First-principles data

compound & symmetry & functional & remark & E$_{form}$ [eV atom⁻¹] \\
\hline
monoclinic In$_2$Cu$_4$Au$_3$ & C2/m & AM05 & doubtful: it includes the strain energy of another functional's geometry & -0.1 \\